formula & symmetry & case & method & local spin population from Voronoi analysis [electrons] \\
\hline
diamond cubic Si & Fd-3m & interstitial C, charge +1, spin 1/2, about C2v symmetry, nucleus: C with 3 Si at 1.77 to 1.85 Å, part of the defect and with the most spin & r2SCAN on HSE06 geometries & 0.538 \\